Task: estimate the DFT-r2SCAN result for an O vacancy with 2 added H near the a-SiO<sub>2</sub>/a-InGaZnO<sub>4</sub> interface (model 2) (6.6 angstroms inside the InGaZnO<sub>4</sub> (amorphous) from interface 1) (remark: one site in one model; the passivant doesn't stay bonded at the defect; includes a wider rearrangement of the stack; an unsure charge correction; not checked against measurements).
Answer: E<sub>b</sub> (positive = bound) vs. 2 isolated interstitial H atoms 5.0 Å into a-InGaZnO<sub>4</sub>, E<sub>F</sub> at the CBM of a-InGaZnO<sub>4</sub> 2.92 eV